{"formula": "tetragonal YAgTi2O6", "sg": "#121", "xc": "r2SCAN meta-GGA", "remark": "doubtful", "effective mass of electrons [m0]": 1.88}
{"formula": "tetragonal CdZnTe2", "sg": "#115", "xc": "r2SCAN meta-GGA", "mean atomic volume [Å³ per atom]": 32}
{"formula": "rhombohedral SnGeC3", "sg": "#160", "xc": "PET-OMat-S (machine-learned potential)", "C11 [GPa]": 163.1, "C12 [GPa]": 170.4, "C13 [GPa]": 66.94, "C33 [GPa]": 362.6, "C44 [GPa]": 56.96}
{"formula": "orthorhombic HfPtSi4", "sg": "#38", "case": "at 4 GPa", "xc": "DFT (PBE)", "density of states within about 0.2 eV of the Fermi energy [states/eV per atom]": 0.464}